First-principles data

* wurtzite GaN with 16.7% Lu on the cation sublattice, (0001) film, -3% epitaxial strain, one Ga40Lu8N48 SQS supercell, single-domain state: DFT-LDA (remark: not checked against measurements) elastic stiffness constant C11 338 GPa, elastic stiffness constant C12 171 GPa, elastic stiffness constant C13 133 GPa, elastic stiffness constant C33 364 GPa, elastic stiffness constant C44 67 GPa
* Be/Sn co-substituted wurtzite AlN with cation-site fractions of 12.5% Be and 12.5% Sn, σ = 0, monodomain, single SQS configuration, Al36Be6Sn6N48: DFT (r2SCAN) (remark: not checked against measurements) elastic stiffness constant C11 368 GPa, elastic stiffness constant C12 128 GPa, elastic stiffness constant C13 105 GPa, elastic stiffness constant C33 342 GPa, elastic stiffness constant C44 109 GPa
* Ca/Hf co-substituted wurtzite AlN with cation-site fractions of 8.33% Ca and 8.33% Hf, σ = 0, monodomain, single SQS configuration, Al40Ca4Hf4N48: DFT (r2SCAN) (remark: not checked against measurements) elastic stiffness constant C11 330 GPa, elastic stiffness constant C12 136 GPa, elastic stiffness constant C13 115 GPa, elastic stiffness constant C33 290 GPa, elastic stiffness constant C44 101 GPa
* wurtzite ZnO with 16.7% Mg on the cation sublattice, σ = 0, monodomain, single SQS configuration, Zn40Mg8O48: DFT (PBEsol) (remark: not checked against measurements) elastic stiffness constant C11 200 GPa, elastic stiffness constant C12 120 GPa, elastic stiffness constant C13 106 GPa, elastic stiffness constant C33 204 GPa, elastic stiffness constant C44 38 GPa
* wurtzite Al0.67Sc0.33N doped with Si (12.5% of cation sites), charge-compensated by cation vacancies (4.17% of cation sites), σ = 0, monodomain, single SQS configuration, Al24Sc16Si6N48: r2SCAN+rVV10 (remark: not checked against measurements) elastic stiffness constant C11 287 GPa, elastic stiffness constant C12 137 GPa, elastic stiffness constant C13 117 GPa, elastic stiffness constant C33 224 GPa, elastic stiffness constant C44 93 GPa
* wurtzite Al0.67Sc0.33N with 8.33% B on the cation sublattice, (0001) film, +1% epitaxial strain, one Al28Sc16B4N48 SQS supercell, single-domain state: DFT-LDA (remark: not checked against measurements) elastic stiffness constant C11 295 GPa, elastic stiffness constant C12 154 GPa, elastic stiffness constant C13 131 GPa, elastic stiffness constant C33 160 GPa, elastic stiffness constant C44 106 GPa
* wurtzite GaN with 50% Sc on the cation sublattice, (0001) film, 0% epitaxial strain, one Ga24Sc24N48 SQS supercell, single-domain state: DFT (PBEsol) (remark: not checked against measurements) elastic stiffness constant C11 255 GPa, elastic stiffness constant C12 146 GPa, elastic stiffness constant C13 126 GPa, elastic stiffness constant C33 140 GPa, elastic stiffness constant C44 78 GPa
* vacancy-compensated Nd-doped Pca2₁ HfO2, Nd on 6.25% of cation sites and vacancies on 1.56% of O sites, one Hf30Nd2O63 quasi-random supercell as a single-domain (111) film, equibiaxial strain of 0%, Voigt axes set with 1 on the long axis and 3 on the polarization vector counted from the fluorite structure: DFT (PBEsol) (remark: not checked against measurements) elastic stiffness constant C11 359 GPa, elastic stiffness constant C22 370 GPa, elastic stiffness constant C33 366 GPa, elastic stiffness constant C23 124 GPa, elastic stiffness constant C13 113 GPa, elastic stiffness constant C12 142 GPa
* Li/Si co-substituted wurtzite AlN with cation-site fractions of 2.08% Li and 4.17% Si, σ = 0, monodomain, single SQS configuration, Al45Si2LiN48: DFT-LDA (remark: not checked against measurements) elastic stiffness constant C11 389 GPa, elastic stiffness constant C12 141 GPa, elastic stiffness constant C13 111 GPa, elastic stiffness constant C33 361 GPa, elastic stiffness constant C44 114 GPa
* polar orthorhombic Hf0.5Zr0.5O2 (space group Pca2_1) with 6.25% of the cations replaced by Ta and 3.12% of the anions replaced by N, fully relaxed, one Hf15Zr15Ta2O62N2 special quasirandom structure (SQS), single-domain, x_1 along the long axis and x_3 along P, with P referenced to fluorite: DFT (r2SCAN) (remark: not checked against measurements) elastic stiffness constant C11 365 GPa, elastic stiffness constant C22 407 GPa, elastic stiffness constant C33 403 GPa, elastic stiffness constant C23 133 GPa, elastic stiffness constant C13 105 GPa, elastic stiffness constant C12 138 GPa
* wurtzite GaN with 37.5% Sc on the cation sublattice, σ = 0, monodomain, single SQS configuration, Ga30Sc18N48: DFT-LDA (remark: not checked against measurements) elastic stiffness constant C11 283 GPa, elastic stiffness constant C12 147 GPa, elastic stiffness constant C13 133 GPa, elastic stiffness constant C33 213 GPa, elastic stiffness constant C44 74 GPa
* wurtzite Al0.67Sc0.33N with C on 4.17% of the anion sites and O on 4.17% of the anion sites, stress-free, one quasi-random Al32Sc16C2N44O2 cell, single domain: DFT (r2SCAN) (remark: not checked against measurements) elastic stiffness constant C11 309 GPa, elastic stiffness constant C12 152 GPa, elastic stiffness constant C13 127 GPa, elastic stiffness constant C33 214 GPa, elastic stiffness constant C44 105 GPa
* wurtzite Al0.75Sc0.25N doped with Ti (12.5% of cation sites), charge-compensated by cation vacancies (4.17% of cation sites), σ = 0, monodomain, single SQS configuration, Al28Sc12Ti6N48: DFT (PBEsol) (remark: not checked against measurements) elastic stiffness constant C11 282 GPa, elastic stiffness constant C12 162 GPa, elastic stiffness constant C13 131 GPa, elastic stiffness constant C33 123 GPa, elastic stiffness constant C44 112 GPa
* vacancy-compensated Be-doped Pca2₁ Hf0.5Zr0.5O2, Be on 3.12% of cation sites and vacancies on 1.56% of O sites, one Zr16Hf15BeO63 quasi-random supercell as a single-domain (001) film, equibiaxial strain of 0%, Voigt axes set with 1 on the long axis and 3 on the polarization vector counted from the fluorite structure: DFT (r2SCAN) (remark: not checked against measurements) elastic stiffness constant C11 346 GPa, elastic stiffness constant C22 384 GPa, elastic stiffness constant C33 377 GPa, elastic stiffness constant C23 124 GPa, elastic stiffness constant C13 100 GPa, elastic stiffness constant C12 133 GPa
* Be/Hf co-substituted wurtzite GaN with cation-site fractions of 25% Be and 25% Hf, σ = 0, monodomain, single SQS configuration, Ga24Be12Hf12N48: DFT (PBEsol) (remark: not checked against measurements) elastic stiffness constant C11 261 GPa, elastic stiffness constant C12 133 GPa, elastic stiffness constant C13 117 GPa, elastic stiffness constant C33 242 GPa, elastic stiffness constant C44 84 GPa
* polar orthorhombic (Pca21) HfO2 with Fe on 12.5% of the cation sites and compensating vacancies on 3.12% of the O sites, stress-free, one quasi-random Hf28Fe4O62 cell, single domain, axis 1 the long one and 3 along the polarization as counted from fluorite: DFT (PBEsol) (remark: not checked against measurements; the gap is narrow, which makes responses unsure) elastic stiffness constant C11 304 GPa, elastic stiffness constant C22 347 GPa, elastic stiffness constant C33 351 GPa, elastic stiffness constant C23 118 GPa, elastic stiffness constant C13 89 GPa, elastic stiffness constant C12 117 GPa
* wurtzite GaN with Nd on 16.7% of the cation sites, stress-free, one quasi-random Ga40Nd8N48 cell, single domain: DFT-LDA (remark: not checked against measurements) elastic stiffness constant C11 275 GPa, elastic stiffness constant C12 131 GPa, elastic stiffness constant C13 112 GPa, elastic stiffness constant C33 291 GPa, elastic stiffness constant C44 68 GPa
* polar orthorhombic (Pca21) ZrO2 with Zn on 6.25% of the cation sites and compensating vacancies on 3.12% of the O sites, stress-free, one quasi-random Zr30Zn2O62 cell, single domain, axis 1 the long one and 3 along the polarization as counted from fluorite: DFT (r2SCAN) (remark: not checked against measurements) elastic stiffness constant C11 308 GPa, elastic stiffness constant C22 361 GPa, elastic stiffness constant C33 372 GPa, elastic stiffness constant C23 126 GPa, elastic stiffness constant C13 95 GPa, elastic stiffness constant C12 120 GPa
* polar orthorhombic (Pca21) Hf0.5Zr0.5O2 with Ca on 3.12% of the cation sites and compensating vacancies on 1.56% of the O sites, (111) film at 0% biaxial strain, one quasi-random Zr16Hf15CaO63 cell, single domain, axis 1 the long one and 3 along the polarization as counted from fluorite: DFT-LDA (remark: not checked against measurements) elastic stiffness constant C11 397 GPa, elastic stiffness constant C22 393 GPa, elastic stiffness constant C33 384 GPa, elastic stiffness constant C23 135 GPa, elastic stiffness constant C13 134 GPa, elastic stiffness constant C12 165 GPa
* wurtzite Al0.75Sc0.25N with 2.08% La on the cation sublattice, σ = 0, monodomain, single SQS configuration, Al35Sc12LaN48: DFT (PBEsol) (remark: not checked against measurements) elastic stiffness constant C11 298 GPa, elastic stiffness constant C12 142 GPa, elastic stiffness constant C13 125 GPa, elastic stiffness constant C33 226 GPa, elastic stiffness constant C44 91 GPa
* cation-codoped polar orthorhombic ZrO2 containing La (6.25% of cation sites) and Mo (3.12% of cation sites), fully relaxed, one Zr29La2MoO64 special quasirandom structure (SQS), single-domain, x_1 along the long axis and x_3 along P, with P referenced to fluorite: hybrid DFT (HSE06) (remark: not checked against measurements) elastic stiffness constant C11 272 GPa, elastic stiffness constant C22 361 GPa, elastic stiffness constant C33 367 GPa, elastic stiffness constant C23 124 GPa, elastic stiffness constant C13 86 GPa, elastic stiffness constant C12 105 GPa
* wurtzite Ga0.75Sc0.25N with Al on 33.3% of the cation sites, stress-free, one quasi-random Ga20Al16Sc12N48 cell, single domain: DFT (r2SCAN) (remark: not checked against measurements) elastic stiffness constant C11 313 GPa, elastic stiffness constant C12 142 GPa, elastic stiffness constant C13 120 GPa, elastic stiffness constant C33 264 GPa, elastic stiffness constant C44 91 GPa
* wurtzite Ga0.75Sc0.25N with In on 16.7% of the cation sites, stress-free, one quasi-random Ga28Sc12In8N48 cell, single domain: DFT (PBEsol) (remark: not checked against measurements) elastic stiffness constant C11 264 GPa, elastic stiffness constant C12 129 GPa, elastic stiffness constant C13 113 GPa, elastic stiffness constant C33 237 GPa, elastic stiffness constant C44 68 GPa
* polar orthorhombic (Pca21) HfO2 with Ga on 18.8% of the cation sites and compensating vacancies on 4.69% of the O sites, stress-free, one quasi-random Hf26Ga6O61 cell, single domain, axis 1 the long one and 3 along the polarization as counted from fluorite: DFT-LDA (remark: not checked against measurements) elastic stiffness constant C11 311 GPa, elastic stiffness constant C22 349 GPa, elastic stiffness constant C33 339 GPa, elastic stiffness constant C23 120 GPa, elastic stiffness constant C13 102 GPa, elastic stiffness constant C12 133 GPa